Calculated properties

When Y_Mg in chalcopyrite GeMgP2 (1/8 substitution) is calculated with PET-OMat-S+D3(BJ) (machine-learned potential), the substitution energy is -0.4 eV.
We ran PBEsol on Ta substituting for Mo in TiNbMo (space group P3m1) (1 in 9) and found that its substitution energy is 0.3 eV.
When Ge_Si in Co4Mn3Si (space group I4/mmm, No. 139) (1/4 substitution) is calculated with r2SCAN+rVV10, the substitution energy is 0.8 eV.
When CuMgPd2 (space group P4/mmm, No. 123) is calculated with HISS, the density of states within about 0.4 eV of the Fermi level is 0.164 states/eV per atom.
When CrPd3Ti4 (1 1 0) (space group P4/mmm, No. 123) (4.1 Å thick film) is calculated with PBEsol, the work function is 4.0 eV.
We ran LDA on the (11-20) surface of BaPdNiGa (space group R3m) (6.4 Å film) and found that its density of states within about 0.2 eV of the Fermi level is 0.553 states/eV per atom.
We ran HSE06 on ordered Hg0.2Zn0.8Se0.2Te0.8 (0 1 0) (space group Cm, No. 8) (6.4 Å thick film) and found that its electron affinity is 3.4 eV.
We ran r2SCAN on Co2NiTi3 (space group C2/c, No. 15) and found that its calculated band gap is 0.0 eV.
We ran WC on Mo3Al8 (space group C2/m) and found that its density of states within about 0.4 eV of the Fermi level is 0.209 states/eV per atom.
When Ga_Al (next to 12 Sc) in Al3Sc5 (space group C2/m, No. 12) (1/12 substitution) is calculated with r2SCAN, the lattice constant a is 6.113 Å, the lattice constant b is 6.114 Å, the lattice constant c is 9.305 Å, the mean distance from the doped site to its 12 nearest neighbours is 3.140 Å and the change in volume per atom is -0.420 %.
When InNTi2 MAX phase (10-10) (7.9 Å thick film) is calculated with HSE06, the calculated band gap is 0.0 eV. In the lab, bulk InNTi2 (Cr2AlC type, P63/mmc) shows a band gap of 0 eV (a metal, no gap).
We ran HSE06 on CMgTi2 (10-10) (space group P6_3/mmc, No. 194) (13.3 Å thick film) and found that its work function is 3.1 eV.